Simulation summary

We ran DFT-PBEsol on Pt5PdGe2Si (Amm2) (at 3 GPa) and found that its lattice constant a is 3.535 Å, its lattice constant b is 11.36 Å, its lattice constant c is 6.559 Å, its density is 15.83 g/cm³ and its mean distance to the nearest neighbour is 2.479 Å.

When HfMoN2 (No. 164) is calculated with DFT-PBE, the lattice constant a is 2.962 Å, the lattice constant c is 5.806 Å, the density is 11.39 g/cm³ and the mean distance to the nearest neighbour is 2.229 Å.